Task: estimate the r2SCAN+rVV10 result for the reaction Si-H* + aniline → Si-NHPh* + H2 on (101) surface of α-cristobalite SiO2 with 4.9 Si–H bonds per nm² (1.63 nm² cell) (remark: this method missed its lab check on barriers).
Answer: activation barrier (from the adsorbed state) 1.87 eV and transition-state energy (relative to the separated reactants) 1.42 eV